DFT results

formula; space group; theory; E_f [eV/atom]
intermetallic YNi₄Al; No. 65; r²SCAN; -0.49